Relaxed structures from a DFT study of these cases, among others:
- the reaction HF(g) → HF(surface, split or whole) on initially bare anatase TiO2(001), after adsorbing 0.8 HF per nm²
- the reaction HF(g) → HF(surface, split or whole) on initially bare anatase TiO2(001), after adsorbing 1.6 HF per nm²
- the removal of one surface atom as H2O(g) on initially bare anatase TiO2(001), after adsorbing 1.6 HF per nm²
- the reaction HF(g) → HF(surface, split or whole) on initially bare anatase TiO2(001), after adsorbing 3.1 HF per nm²
- the removal of one surface atom as TiF4(g) on initially bare anatase TiO2(001), after adsorbing 3.1 HF per nm²
- the removal of one surface atom as H2O(g) on initially bare anatase TiO2(001), after adsorbing 3.1 HF per nm²
- the reaction HF(g) → HF(surface, split or whole) on initially bare anatase TiO2(001), after adsorbing 5.5 HF per nm²
- the removal of one surface atom as TiF4(g) on initially bare anatase TiO2(001), after adsorbing 5.5 HF per nm²

They can include metastable forms and reference structures, such as a clean host or a free molecule. Learned potentials proposed many of the starting structures, and made any amorphous part.

The surface at one coverage (FHO72Ti36), relaxed in r2SCAN+rVV10 with the first 54 atoms held:
110
Lattice="11.3252 0 0 0 11.3252 0 0 0 28" pbc="T T F"
O 3.769 2.027 2
O 7.544 2.027 2
O 11.319 2.027 2
O 3.769 5.802 2
O 7.544 5.802 2
O 11.319 5.802 2
O 3.769 9.577 2
O 7.544 9.577 2
O 11.319 9.577 2
Ti 3.769 3.681 2.552
Ti 7.544 3.681 2.552
Ti 11.319 3.681 2.552
Ti 3.769 7.456 2.552
Ti 7.544 7.456 2.552
Ti 11.319 7.456 2.552
Ti 3.769 11.231 2.552
Ti 7.544 11.231 2.552
Ti 11.319 11.231 2.552
O 1.882 0.134 2.915
O 5.657 0.134 2.915
O 9.432 0.134 2.915
O 1.882 3.909 2.915
O 5.657 3.909 2.915
O 9.432 3.909 2.915
O 1.882 7.684 2.915
O 5.657 7.684 2.915
O 9.432 7.684 2.915
O 3.769 3.637 4.476
O 7.544 3.637 4.476
O 11.319 3.637 4.476
O 3.769 7.412 4.476
O 7.544 7.412 4.476
O 11.319 7.412 4.476
O 3.769 11.187 4.476
O 7.544 11.187 4.476
O 11.319 11.187 4.476
Ti 1.881 3.761 4.87
Ti 5.657 3.761 4.87
Ti 9.432 3.761 4.87
Ti 1.881 7.536 4.87
Ti 5.657 7.536 4.87
Ti 9.432 7.536 4.87
Ti 1.881 11.311 4.87
Ti 5.657 11.311 4.87
Ti 9.432 11.311 4.87
O 1.881 1.839 5.289
O 5.657 1.839 5.289
O 9.432 1.839 5.289
O 1.881 5.614 5.289
O 5.657 5.614 5.289
O 9.432 5.614 5.289
O 1.881 9.389 5.289
O 5.657 9.389 5.289
O 9.432 9.389 5.289
O 1.886 3.749 6.848
O 5.619 3.734 6.847
O 9.482 3.733 6.846
O 5.797 7.484 6.821
O 1.902 7.495 6.879
O 9.274 7.505 6.879
O 1.879 11.291 6.883
O 5.611 11.289 6.87
O 9.509 11.293 6.851
Ti 5.601 1.804 7.24
Ti 9.472 1.855 7.248
Ti 5.684 5.602 7.212
Ti 1.886 1.85 7.257
Ti 9.406 5.628 7.27
Ti 1.909 5.656 7.264
Ti 5.583 9.343 7.275
Ti 9.388 9.415 7.273
Ti 1.999 9.422 7.399
O 3.832 9.364 7.498
O 7.542 1.848 7.615
O 0.004 1.806 7.67
O 3.751 1.866 7.671
O 7.541 5.407 7.69
O 3.812 5.587 7.716
O 11.322 5.591 7.696
O 11.23 9.27 7.703
O 7.554 9.729 7.727
O 5.633 1.945 9.189
O 1.895 2.05 9.223
O 9.421 1.962 9.211
O 5.719 5.95 9.209
O 5.904 8.765 9.199
O 1.825 9.491 9.227
O 1.933 5.733 9.281
O 9.4 5.651 9.258
O 9.349 9.398 9.387
Ti 7.534 1.896 9.49
Ti 0.003 1.815 9.602
Ti 3.759 2.139 9.63
Ti 0 5.563 9.608
Ti 0.049 9.239 9.58
Ti 7.598 9.796 9.638
Ti 7.613 5.265 9.68
Ti 3.744 5.559 9.675
O 0.01 0.156 10.11
O 7.472 0.169 10.149
O -0.001 7.534 10.109
O 0.001 3.888 10.167
O 3.885 3.878 10.25
O 7.489 3.589 10.262
Ti 5.847 7.441 10.505
H 3.046 0.117 10.804
O 3.679 0.845 10.874
O 4.191 6.878 10.931
O 7.301 6.444 11.017
F 7.003 8.948 11.309

The surface at one coverage (FHO72Ti36), relaxed in r2SCAN+rVV10 with the first 54 atoms held:
110
Lattice="11.3252 0 0 0 11.3252 0 0 0 28" pbc="T T F"
O 3.769 2.027 2
O 7.544 2.027 2
O 11.319 2.027 2
O 3.769 5.802 2
O 7.544 5.802 2
O 11.319 5.802 2
O 3.769 9.577 2
O 7.544 9.577 2
O 11.319 9.577 2
Ti 3.769 3.681 2.552
Ti 7.544 3.681 2.552
Ti 11.319 3.681 2.552
Ti 3.769 7.456 2.552
Ti 7.544 7.456 2.552
Ti 11.319 7.456 2.552
Ti 3.769 11.231 2.552
Ti 7.544 11.231 2.552
Ti 11.319 11.231 2.552
O 1.882 0.134 2.915
O 5.657 0.134 2.915
O 9.432 0.134 2.915
O 1.882 3.909 2.915
O 5.657 3.909 2.915
O 9.432 3.909 2.915
O 1.882 7.684 2.915
O 5.657 7.684 2.915
O 9.432 7.684 2.915
O 3.769 3.637 4.476
O 7.544 3.637 4.476
O 11.319 3.637 4.476
O 3.769 7.412 4.476
O 7.544 7.412 4.476
O 11.319 7.412 4.476
O 3.769 11.187 4.476
O 7.544 11.187 4.476
O 11.319 11.187 4.476
Ti 1.881 3.761 4.87
Ti 5.657 3.761 4.87
Ti 9.432 3.761 4.87
Ti 1.881 7.536 4.87
Ti 5.657 7.536 4.87
Ti 9.432 7.536 4.87
Ti 1.881 11.311 4.87
Ti 5.657 11.311 4.87
Ti 9.432 11.311 4.87
O 1.881 1.839 5.289
O 5.657 1.839 5.289
O 9.432 1.839 5.289
O 1.881 5.614 5.289
O 5.657 5.614 5.289
O 9.432 5.614 5.289
O 1.881 9.389 5.289
O 5.657 9.389 5.289
O 9.432 9.389 5.289
O 1.81 3.727 6.873
O 5.656 3.725 6.86
O 9.503 3.727 6.873
O 1.889 7.506 6.853
O 5.656 7.497 6.86
O 9.424 7.506 6.853
O 1.918 11.277 6.851
O 5.656 11.285 6.861
O 9.395 11.277 6.851
Ti 1.911 9.412 7.249
Ti 9.402 9.412 7.249
Ti 1.846 1.865 7.278
Ti 5.656 1.879 7.292
Ti 9.467 1.865 7.278
Ti 1.842 5.639 7.291
Ti 5.656 5.648 7.289
Ti 9.471 5.639 7.291
Ti 5.656 9.427 7.268
O 11.319 9.364 7.622
O 11.319 1.663 7.678
O 3.751 1.784 7.685
O 7.562 1.784 7.685
O 3.759 5.513 7.678
O 7.554 5.513 7.678
O 11.319 5.669 7.716
O 3.781 9.298 7.658
O 7.532 9.298 7.658
O 5.656 1.99 9.243
O 1.868 5.823 9.242
O 5.656 5.773 9.245
O 9.445 5.823 9.242
O 1.886 9.537 9.196
O 9.426 9.537 9.196
O 5.656 9.576 9.228
O 1.825 1.949 9.255
O 9.488 1.949 9.255
Ti 11.319 9.464 9.512
Ti 3.753 1.785 9.596
Ti 7.56 1.785 9.596
Ti 3.755 5.552 9.588
Ti 7.558 5.552 9.588
Ti 3.777 9.342 9.59
Ti 7.536 9.342 9.59
Ti 11.319 1.527 9.693
Ti 11.319 6.093 9.729
O 3.754 0.123 10.134
O 7.558 0.123 10.134
O 3.736 3.884 10.113
O 7.577 3.884 10.113
O 3.776 7.692 10.134
O 7.537 7.692 10.134
O 11.319 11.185 10.245
O 11.319 7.819 10.27
F 11.319 2.511 11.215
O 11.319 5.133 11.207
H 11.319 4.167 11.356

The surface at one coverage (F2H2O72Ti36), relaxed in r2SCAN+rVV10 with the first 54 atoms held:
112
Lattice="11.3252 0 0 0 11.3252 0 0 0 28" pbc="T T F"
O 3.769 2.027 2
O 7.544 2.027 2
O 11.319 2.027 2
O 3.769 5.802 2
O 7.544 5.802 2
O 11.319 5.802 2
O 3.769 9.577 2
O 7.544 9.577 2
O 11.319 9.577 2
Ti 3.769 3.681 2.552
Ti 7.544 3.681 2.552
Ti 11.319 3.681 2.552
Ti 3.769 7.456 2.552
Ti 7.544 7.456 2.552
Ti 11.319 7.456 2.552
Ti 3.769 11.231 2.552
Ti 7.544 11.231 2.552
Ti 11.319 11.231 2.552
O 1.882 0.134 2.915
O 5.657 0.134 2.915
O 9.432 0.134 2.915
O 1.882 3.909 2.915
O 5.657 3.909 2.915
O 9.432 3.909 2.915
O 1.882 7.684 2.915
O 5.657 7.684 2.915
O 9.432 7.684 2.915
O 3.769 3.637 4.476
O 7.544 3.637 4.476
O 11.319 3.637 4.476
O 3.769 7.412 4.476
O 7.544 7.412 4.476
O 11.319 7.412 4.476
O 3.769 11.187 4.476
O 7.544 11.187 4.476
O 11.319 11.187 4.476
Ti 1.881 3.761 4.87
Ti 5.657 3.761 4.87
Ti 9.432 3.761 4.87
Ti 1.881 7.536 4.87
Ti 5.657 7.536 4.87
Ti 9.432 7.536 4.87
Ti 1.881 11.311 4.87
Ti 5.657 11.311 4.87
Ti 9.432 11.311 4.87
O 1.881 1.839 5.289
O 5.657 1.839 5.289
O 9.432 1.839 5.289
O 1.881 5.614 5.289
O 5.657 5.614 5.289
O 9.432 5.614 5.289
O 1.881 9.389 5.289
O 5.657 9.389 5.289
O 9.432 9.389 5.289
O 5.63 7.506 6.846
O 1.949 3.723 6.874
O 5.58 3.731 6.868
O 9.436 3.73 6.855
O 1.867 7.514 6.856
O 9.468 7.498 6.853
O 1.85 11.275 6.852
O 5.754 11.277 6.867
O 9.362 11.284 6.876
Ti 1.918 1.858 7.292
Ti 5.662 1.851 7.293
Ti 9.386 1.868 7.306
Ti 1.915 5.635 7.28
Ti 5.586 5.623 7.263
Ti 9.462 5.634 7.261
Ti 1.848 9.414 7.262
Ti 5.718 9.399 7.252
Ti 9.4 9.417 7.269
O 7.533 5.58 7.634
O 3.783 9.395 7.638
O 3.78 1.668 7.688
O 11.324 1.77 7.692
O 7.524 1.917 7.728
O 0.015 5.513 7.667
O 3.755 5.671 7.698
O 7.556 9.217 7.666
O 11.29 9.337 7.676
O 9.438 5.73 9.209
O 1.895 5.808 9.239
O 5.631 5.778 9.21
O 5.711 9.45 9.219
O 1.879 9.51 9.21
O 1.933 1.918 9.262
O 5.621 1.975 9.26
O 9.414 2.017 9.251
O 9.374 9.499 9.253
Ti 7.53 5.672 9.511
Ti 3.779 9.452 9.514
Ti 11.318 1.766 9.589
Ti 0.014 5.542 9.588
Ti 11.293 9.332 9.597
Ti 3.785 1.528 9.689
Ti 7.527 2.288 9.734
Ti 3.761 6.075 9.725
Ti 7.55 9.065 9.685
O 11.297 0.089 10.103
O 0.032 3.877 10.102
O 11.301 7.673 10.123
O 7.508 4.015 10.25
O 7.558 7.402 10.231
O 3.819 11.176 10.22
O 3.777 7.796 10.26
O 7.539 1.333 11.212
F 3.755 2.51 11.208
O 3.77 5.119 11.202
F 7.516 10.046 11.203
H 7.533 0.371 11.38
H 3.771 4.156 11.369

The surface at one coverage (F4H4O72Ti36), relaxed in r2SCAN+rVV10 with the first 54 atoms held:
116
Lattice="11.3252 0 0 0 11.3252 0 0 0 28" pbc="T T F"
O 3.769 2.027 2
O 7.544 2.027 2
O 11.319 2.027 2
O 3.769 5.802 2
O 7.544 5.802 2
O 11.319 5.802 2
O 3.769 9.577 2
O 7.544 9.577 2
O 11.319 9.577 2
Ti 3.769 3.681 2.552
Ti 7.544 3.681 2.552
Ti 11.319 3.681 2.552
Ti 3.769 7.456 2.552
Ti 7.544 7.456 2.552
Ti 11.319 7.456 2.552
Ti 3.769 11.231 2.552
Ti 7.544 11.231 2.552
Ti 11.319 11.231 2.552
O 1.882 0.134 2.915
O 5.657 0.134 2.915
O 9.432 0.134 2.915
O 1.882 3.909 2.915
O 5.657 3.909 2.915
O 9.432 3.909 2.915
O 1.882 7.684 2.915
O 5.657 7.684 2.915
O 9.432 7.684 2.915
O 3.769 3.637 4.476
O 7.544 3.637 4.476
O 11.319 3.637 4.476
O 3.769 7.412 4.476
O 7.544 7.412 4.476
O 11.319 7.412 4.476
O 3.769 11.187 4.476
O 7.544 11.187 4.476
O 11.319 11.187 4.476
Ti 1.881 3.761 4.87
Ti 5.657 3.761 4.87
Ti 9.432 3.761 4.87
Ti 1.881 7.536 4.87
Ti 5.657 7.536 4.87
Ti 9.432 7.536 4.87
Ti 1.881 11.311 4.87
Ti 5.657 11.311 4.87
Ti 9.432 11.311 4.87
O 1.881 1.839 5.289
O 5.657 1.839 5.289
O 9.432 1.839 5.289
O 1.881 5.614 5.289
O 5.657 5.614 5.289
O 9.432 5.614 5.289
O 1.881 9.389 5.289
O 5.657 9.389 5.289
O 9.432 9.389 5.289
O 1.923 3.729 6.843
O 5.66 7.509 6.847
O 9.437 11.287 6.848
O 5.736 3.735 6.869
O 9.315 3.722 6.863
O 1.805 7.499 6.868
O 9.51 7.515 6.867
O 1.977 11.295 6.87
O 5.562 11.276 6.87
Ti 9.363 1.846 7.266
Ti 1.964 1.854 7.279
Ti 5.652 1.85 7.282
Ti 1.832 5.62 7.261
Ti 5.729 5.628 7.263
Ti 9.411 5.625 7.273
Ti 1.867 9.404 7.284
Ti 5.588 9.396 7.264
Ti 9.526 9.403 7.274
O 11.316 1.866 7.649
O 11.297 5.439 7.645
O 3.778 5.605 7.641
O 7.538 9.389 7.645
O 7.52 1.679 7.684
O 3.801 1.927 7.724
O 7.558 5.726 7.682
O 3.744 9.243 7.689
O 0.027 9.527 7.665
O 9.38 1.864 9.239
O 1.906 1.978 9.235
O 1.864 5.582 9.221
O 5.693 5.716 9.225
O 9.415 5.669 9.232
O 5.608 9.385 9.233
O 9.46 9.487 9.228
O 5.69 1.938 9.266
O 1.912 9.472 9.284
Ti 0 1.901 9.498
Ti 3.784 5.632 9.51
F 0.057 7.494 9.479
Ti 7.547 9.42 9.5
Ti 11.299 5.458 9.603
Ti 7.524 1.499 9.683
Ti 3.798 2.255 9.742
Ti 7.559 6.032 9.721
Ti 3.748 9.034 9.681
Ti 0.015 9.643 9.746
O 0.025 0.103 10.039
O 11.262 3.721 10.079
O 3.718 7.357 10.212
O 7.586 7.746 10.238
O 7.489 11.146 10.204
O 3.826 3.971 10.264
O 3.767 1.296 11.218
F 7.575 2.491 11.196
O 7.591 5.114 11.242
F 3.813 10.009 11.202
H 3.775 0.334 11.385
H 7.552 4.149 11.38
F 11.216 9.032 11.451
O 11.094 6.164 11.586
H 11.045 7.143 11.605
H 10.404 5.804 12.155

The surface at one coverage (F7H7O72Ti36), relaxed in r2SCAN+rVV10 with the first 54 atoms held:
122
Lattice="11.3252 0 0 0 11.3252 0 0 0 28" pbc="T T F"
O 3.769 2.027 2
O 7.544 2.027 2
O 11.319 2.027 2
O 3.769 5.802 2
O 7.544 5.802 2
O 11.319 5.802 2
O 3.769 9.577 2
O 7.544 9.577 2
O 11.319 9.577 2
Ti 3.769 3.681 2.552
Ti 7.544 3.681 2.552
Ti 11.319 3.681 2.552
Ti 3.769 7.456 2.552
Ti 7.544 7.456 2.552
Ti 11.319 7.456 2.552
Ti 3.769 11.231 2.552
Ti 7.544 11.231 2.552
Ti 11.319 11.231 2.552
O 1.882 0.134 2.915
O 5.657 0.134 2.915
O 9.432 0.134 2.915
O 1.882 3.909 2.915
O 5.657 3.909 2.915
O 9.432 3.909 2.915
O 1.882 7.684 2.915
O 5.657 7.684 2.915
O 9.432 7.684 2.915
O 3.769 3.637 4.476
O 7.544 3.637 4.476
O 11.319 3.637 4.476
O 3.769 7.412 4.476
O 7.544 7.412 4.476
O 11.319 7.412 4.476
O 3.769 11.187 4.476
O 7.544 11.187 4.476
O 11.319 11.187 4.476
Ti 1.881 3.761 4.87
Ti 5.657 3.761 4.87
Ti 9.432 3.761 4.87
Ti 1.881 7.536 4.87
Ti 5.657 7.536 4.87
Ti 9.432 7.536 4.87
Ti 1.881 11.311 4.87
Ti 5.657 11.311 4.87
Ti 9.432 11.311 4.87
O 1.881 1.839 5.289
O 5.657 1.839 5.289
O 9.432 1.839 5.289
O 1.881 5.614 5.289
O 5.657 5.614 5.289
O 9.432 5.614 5.289
O 1.881 9.389 5.289
O 5.657 9.389 5.289
O 9.432 9.389 5.289
O 1.91 3.735 6.843
O 5.655 7.507 6.848
O 5.744 3.734 6.865
O 9.333 3.724 6.869
O 1.824 7.492 6.865
O 9.485 7.505 6.857
O 1.939 11.301 6.865
O 5.599 11.292 6.866
O 9.428 11.292 6.856
Ti 9.456 1.848 7.297
Ti 1.812 1.855 7.262
Ti 5.713 1.854 7.253
Ti 1.861 5.619 7.272
Ti 5.698 5.63 7.263
Ti 9.41 5.623 7.275
Ti 1.863 9.4 7.273
Ti 5.567 9.394 7.258
Ti 9.511 9.397 7.259
O 3.742 9.293 7.634
O 7.529 9.393 7.63
O 0.007 9.477 7.623
O 7.543 1.726 7.732
O 11.311 1.875 7.677
O 3.803 1.963 7.658
O 11.307 5.48 7.652
O 3.775 5.639 7.683
O 7.55 5.73 7.683
O 1.899 1.911 9.212
O 5.676 5.631 9.204
O 5.615 9.365 9.225
O 9.434 9.358 9.215
O 9.423 1.815 9.296
O 5.682 1.872 9.316
O 1.91 5.516 9.278
O 9.385 5.668 9.269
O 1.889 9.435 9.253
F 0.079 7.479 9.43
F 3.838 11.306 9.41
Ti 3.812 1.855 9.506
Ti 7.538 9.382 9.477
Ti 11.296 5.454 9.597
Ti 3.778 5.722 9.597
Ti 7.593 1.462 9.688
Ti 7.541 6 9.699
Ti 3.733 9.252 9.683
Ti 11.316 9.519 9.706
Ti 0.047 1.828 9.79
O 11.289 11.28 9.891
F 3.806 3.71 10.019
O 11.205 3.758 9.98
O 3.701 7.467 9.994
O 7.503 7.692 10.234
O 7.529 11.104 10.197
F 7.567 2.466 11.203
O 7.335 5.078 11.263
H 7.466 4.113 11.353
F 3.719 9.83 11.416
O 3.284 1.352 11.514
F 0.619 1.832 11.543
F 11.237 8.946 11.454
H 5.485 5.275 11.614
O 4.546 5.58 11.644
O 11.264 6.204 11.571
H 11.196 7.186 11.619
H 3.387 0.39 11.653
H 2.335 1.554 11.683
H 4.586 6.476 12.001
H 10.792 5.802 12.305

The surface at one coverage (F9H9O72Ti36), relaxed in r2SCAN+rVV10 with the first 54 atoms held:
126
Lattice="11.3252 0 0 0 11.3252 0 0 0 28" pbc="T T F"
O 3.769 2.027 2
O 7.544 2.027 2
O 11.319 2.027 2
O 3.769 5.802 2
O 7.544 5.802 2
O 11.319 5.802 2
O 3.769 9.577 2
O 7.544 9.577 2
O 11.319 9.577 2
Ti 3.769 3.681 2.552
Ti 7.544 3.681 2.552
Ti 11.319 3.681 2.552
Ti 3.769 7.456 2.552
Ti 7.544 7.456 2.552
Ti 11.319 7.456 2.552
Ti 3.769 11.231 2.552
Ti 7.544 11.231 2.552
Ti 11.319 11.231 2.552
O 1.882 0.134 2.915
O 5.657 0.134 2.915
O 9.432 0.134 2.915
O 1.882 3.909 2.915
O 5.657 3.909 2.915
O 9.432 3.909 2.915
O 1.882 7.684 2.915
O 5.657 7.684 2.915
O 9.432 7.684 2.915
O 3.769 3.637 4.476
O 7.544 3.637 4.476
O 11.319 3.637 4.476
O 3.769 7.412 4.476
O 7.544 7.412 4.476
O 11.319 7.412 4.476
O 3.769 11.187 4.476
O 7.544 11.187 4.476
O 11.319 11.187 4.476
Ti 1.881 3.761 4.87
Ti 5.657 3.761 4.87
Ti 9.432 3.761 4.87
Ti 1.881 7.536 4.87
Ti 5.657 7.536 4.87
Ti 9.432 7.536 4.87
Ti 1.881 11.311 4.87
Ti 5.657 11.311 4.87
Ti 9.432 11.311 4.87
O 1.881 1.839 5.289
O 5.657 1.839 5.289
O 9.432 1.839 5.289
O 1.881 5.614 5.289
O 5.657 5.614 5.289
O 9.432 5.614 5.289
O 1.881 9.389 5.289
O 5.657 9.389 5.289
O 9.432 9.389 5.289
O 5.629 3.733 6.845
O 1.854 7.508 6.845
O 9.404 11.283 6.845
O 1.851 3.742 6.868
O 9.493 3.73 6.861
O 5.718 7.505 6.861
O 9.401 7.517 6.868
O 1.943 11.28 6.861
O 5.626 11.292 6.868
Ti 1.864 1.849 7.267
Ti 9.488 1.845 7.262
Ti 5.626 1.856 7.266
Ti 1.851 5.631 7.266
Ti 5.713 5.62 7.262
Ti 9.415 5.624 7.267
Ti 1.938 9.395 7.262
Ti 5.639 9.399 7.267
Ti 9.401 9.406 7.266
O 0.011 1.759 7.645
O 7.562 5.535 7.645
O 3.787 9.31 7.645
O 3.763 1.917 7.659
O 7.534 1.9 7.686
O 3.759 5.676 7.686
O 11.313 5.692 7.659
O 7.538 9.467 7.659
O 11.309 9.451 7.686
O 9.437 1.728 9.201
O 5.662 5.503 9.201
O 1.887 9.279 9.201
O 1.883 1.795 9.289
O 5.644 1.861 9.295
O 1.87 5.636 9.295
O 9.434 5.57 9.29
O 5.658 9.346 9.29
O 9.42 9.411 9.295
F 0.033 3.694 9.455
F 7.583 7.469 9.455
F 3.808 11.244 9.455
Ti 3.739 1.794 9.647
Ti 7.548 1.936 9.59
Ti 11.289 5.569 9.647
Ti 3.773 5.711 9.59
Ti 7.514 9.344 9.647
Ti 11.323 9.486 9.59
Ti 11.295 1.669 9.728
Ti 7.52 5.444 9.728
Ti 3.745 9.219 9.728
F 3.661 3.711 9.884
F 11.212 7.486 9.884
F 7.437 11.261 9.884
O 7.576 3.664 10.025
O 3.801 7.439 10.025
O 0.026 11.214 10.025
F 3.787 1.566 11.443
F 0.013 5.341 11.443
F 7.563 9.117 11.443
O 10.943 2.186 11.483
O 7.168 5.961 11.483
O 3.393 9.736 11.483
O 8.233 1.614 11.632
O 4.459 5.389 11.631
O 0.684 9.165 11.632
H 9.184 1.889 11.704
H 11.06 3.119 11.712
H 5.41 5.664 11.703
H 7.286 6.894 11.712
H 1.635 9.439 11.703
H 3.51 10.669 11.712
H 8.221 0.677 11.864
H 4.448 4.452 11.863
H 0.672 8.227 11.864

The surface at one coverage (F14H14O72Ti36), relaxed in r2SCAN+rVV10 with the first 54 atoms held:
136
Lattice="11.3252 0 0 0 11.3252 0 0 0 28" pbc="T T F"
O 3.769 2.027 2
O 7.544 2.027 2
O 11.319 2.027 2
O 3.769 5.802 2
O 7.544 5.802 2
O 11.319 5.802 2
O 3.769 9.577 2
O 7.544 9.577 2
O 11.319 9.577 2
Ti 3.769 3.681 2.552
Ti 7.544 3.681 2.552
Ti 11.319 3.681 2.552
Ti 3.769 7.456 2.552
Ti 7.544 7.456 2.552
Ti 11.319 7.456 2.552
Ti 3.769 11.231 2.552
Ti 7.544 11.231 2.552
Ti 11.319 11.231 2.552
O 1.882 0.134 2.915
O 5.657 0.134 2.915
O 9.432 0.134 2.915
O 1.882 3.909 2.915
O 5.657 3.909 2.915
O 9.432 3.909 2.915
O 1.882 7.684 2.915
O 5.657 7.684 2.915
O 9.432 7.684 2.915
O 3.769 3.637 4.476
O 7.544 3.637 4.476
O 11.319 3.637 4.476
O 3.769 7.412 4.476
O 7.544 7.412 4.476
O 11.319 7.412 4.476
O 3.769 11.187 4.476
O 7.544 11.187 4.476
O 11.319 11.187 4.476
Ti 1.881 3.761 4.87
Ti 5.657 3.761 4.87
Ti 9.432 3.761 4.87
Ti 1.881 7.536 4.87
Ti 5.657 7.536 4.87
Ti 9.432 7.536 4.87
Ti 1.881 11.311 4.87
Ti 5.657 11.311 4.87
Ti 9.432 11.311 4.87
O 1.881 1.839 5.289
O 5.657 1.839 5.289
O 9.432 1.839 5.289
O 1.881 5.614 5.289
O 5.657 5.614 5.289
O 9.432 5.614 5.289
O 1.881 9.389 5.289
O 5.657 9.389 5.289
O 9.432 9.389 5.289
O 1.91 7.5 6.849
O 1.92 3.748 6.855
O 5.64 3.738 6.855
O 9.415 3.748 6.859
O 5.674 7.51 6.858
O 9.395 7.498 6.853
O 1.839 11.278 6.867
O 5.659 11.282 6.85
O 9.459 11.281 6.863
Ti 1.89 5.623 7.23
Ti 5.68 5.621 7.186
Ti 1.866 1.844 7.284
Ti 5.651 1.833 7.286
Ti 9.428 1.838 7.284
Ti 9.423 5.624 7.251
Ti 1.879 9.398 7.274
Ti 5.646 9.413 7.275
Ti 9.428 9.401 7.264
O 11.311 1.91 7.642
O 11.314 9.323 7.639
O 7.54 9.436 7.648
O 3.759 1.796 7.655
O 7.539 1.847 7.659
O 0.004 5.614 7.688
O 3.817 5.645 7.674
O 7.522 5.586 7.701
O 3.767 9.424 7.676
O 5.648 1.806 9.251
O 9.424 1.809 9.27
O 1.874 1.907 9.26
F 5.668 5.629 9.342
O 1.896 5.651 9.265
O 9.452 5.701 9.306
O 1.868 9.328 9.268
O 9.428 9.364 9.265
O 5.662 9.461 9.281
F 3.871 3.77 9.526
F 7.442 7.501 9.528
F 0.023 11.271 9.482
Ti 3.758 1.736 9.665
Ti 11.302 1.945 9.682
Ti 7.536 1.966 9.684
Ti 7.678 5.521 9.732
Ti 11.31 5.491 9.693
Ti 3.639 5.628 9.655
F 3.887 7.479 9.651
Ti 7.528 9.386 9.652
Ti 11.31 9.397 9.651
Ti 3.755 9.531 9.695
O 7.54 3.753 9.828
F 7.592 11.274 9.832
O 11.266 3.752 9.887
F 11.312 7.504 9.852
O 3.715 11.292 9.941
F 0.038 1.577 11.449
F 3.76 5.501 11.445
F 7.572 9.216 11.447
F 11.318 9.582 11.44
F 3.719 2.193 11.466
F 7.491 5.861 11.492
F 3.663 9.143 11.494
O 7.315 1.83 11.589
O 0.414 5.663 11.604
H 6.871 2.629 12.031
H 0.867 6.493 12.009
H 0.815 4.83 12.052
H 7.154 0.94 12.249
H 2.329 3.371 12.334
H 5.16 3.885 12.348
H 2.431 7.904 12.352
H 0.909 2.81 12.466
H 6.486 4.659 12.471
H 1.006 8.462 12.478
O 1.54 7.671 12.65
H 3.974 0.756 12.663
O 1.447 3.593 12.665
O 6.066 3.808 12.667
H 3.935 10.545 12.662
H 7.183 10.453 12.676
O 6.895 11.291 13.073
H 5.898 11.246 13.16
O 4.275 11.305 13.157
